First-principles data

Hg3Mo2O9 (space group P21/m, no. 11) by HSE06 → ΔE_f -1.24 eV atom⁻¹
CdZn4O5 (space group I-4m2) by HSE06 → ΔE_f -1.41 eV atom⁻¹
Ta3Co3C (space group Fd-3m) by r2SCAN → ΔE_f -0.30 eV atom⁻¹
Mg16Ag24Ga8F (space group P2/m, no. 10), non-spin-polarized by r2SCAN → ΔE_f -0.19 eV atom⁻¹
CoSn-type PtTl, non-spin-polarized by r2SCAN → ΔE_f -0.16 eV atom⁻¹
ordered PbHf0.2Ti0.8O3 (space group Cm, no. 8) by r2SCAN+U → ΔE_f -2.60 eV atom⁻¹
defect chalcopyrite CdAl2Te4 (space group I-4) by HSE06+D3 → ΔE_f -0.51 eV atom⁻¹
monoclinic CuO (space group C2/c) by r2SCAN+U → ΔE_f -0.80 eV atom⁻¹; vs measured: formation enthalpy = -157.3 kJ/mol, or -0.8152 eV/atom (monoclinic)
CoAl3O6 (space group R3) by r2SCAN+U → ΔE_f -2.83 eV atom⁻¹
TiTaN2 (space group P4/mmm, no. 123) by r2SCAN → ΔE_f -1.50 eV atom⁻¹
ScIn3S6 (space group Pm, no. 6) by r2SCAN+rVV10 → ΔE_f -1.08 eV atom⁻¹
CsHgTe (space group Immm, no. 71) by r2SCAN → ΔE_f -0.78 eV atom⁻¹
ErO(NO3) (space group Aem2, no. 39) by r2SCAN+rVV10 → ΔE_f -1.90 eV atom⁻¹
Nb3AlC (space group Pm-3m) by r2SCAN → ΔE_f -0.23 eV atom⁻¹
CdSiN2 (space group Pna21, no. 33) by r2SCAN → ΔE_f -0.73 eV atom⁻¹
Zr36B18N18Cl (space group Cm, no. 8), non-spin-polarized by r2SCAN → ΔE_f -1.30 eV atom⁻¹
FeRh3Al4 (space group P4/mmm, no. 123) by r2SCAN → ΔE_f -0.92 eV atom⁻¹
ErCu4Be (space group P-6m2, no. 187) by r2SCAN → ΔE_f -0.18 eV atom⁻¹
K4Bi2O5 (space group P-1, no. 2) by r2SCAN → ΔE_f -1.51 eV atom⁻¹
RaSc2O4 (space group Pnma, no. 62) by r2SCAN → ΔE_f -3.44 eV atom⁻¹
WNi3 (space group Pmmn, no. 59) by r2SCAN+rVV10 → ΔE_f -0.07 eV atom⁻¹
Ca16YZr15O48 (space group P-1, no. 2) by r2SCAN0 → ΔE_f -3.59 eV atom⁻¹
KAuS (space group Cmcm, no. 63) by r2SCAN+rVV10 → ΔE_f -0.84 eV atom⁻¹
ZrGe3 (space group Cmcm, no. 63) by r2SCAN+rVV10 → ΔE_f -0.41 eV atom⁻¹